DFT results

PET-OMat-S (machine-learned potential) predicts that Ag₃Cu₂NiSn₂ [No. 160] (remark: without LO-TO splitting) has a maximum zone-center phonon frequency (no LO-TO splitting) of 178 cm-1.

PET-OMat-S (machine-learned potential) gives Au₃AgIn₂ [No. 156] (remark: without LO-TO splitting) a maximum zone-center phonon frequency (no LO-TO splitting) of 155 cm-1.

MACE-MPA-0 (machine-learned potential) predicts that Cd₃Mg₃SSe₅ [No. 8] (remark: without LO-TO splitting) has a maximum zone-center phonon frequency (no LO-TO splitting) of 291 cm-1.

DFT-PBEsol gives Hg₂CdO₃ [No. 36] (remark: without LO-TO splitting) a maximum zone-center phonon frequency (no LO-TO splitting) of 443 cm-1.

MACE-MPA-0 (machine-learned potential) gives YRh₂GaPb [No. 129] (remark: without LO-TO splitting) a maximum zone-center phonon frequency (no LO-TO splitting) of 226 cm-1.

EAM (force field) gives Fe₃Co₄ [No. 146] (remark: without LO-TO splitting) a maximum zone-center phonon frequency (no LO-TO splitting) of 278 cm-1.

DFT (LDA) predicts that Mn₄FePtNi₄ [No. 83] (remark: without LO-TO splitting) has a maximum zone-center phonon frequency (no LO-TO splitting) of 299 cm-1.

rev-vdW-DF2 predicts that SeF₆ [No. 229] (at a pressure of 6 GPa) (remark: without LO-TO splitting) has a maximum zone-center phonon frequency (no LO-TO splitting) of 720 cm-1.